First-principles data

HSE06 with spin-orbit coupling gives dicesium selenide [Pnma, orthorhombic] an excess of the least direct gap over the band gap by HSE06 with spin-orbit coupling of 0.00 eV and a narrowing of HSE06's band gap by spin-orbit coupling of 0.05 eV.

HSE06 with spin-orbit coupling predicts that Cd4Te3S [Pmm2] has an excess of the least direct gap over the band gap by HSE06 with spin-orbit coupling of 0.00 eV and a narrowing of HSE06's band gap by spin-orbit coupling of 0.21 eV.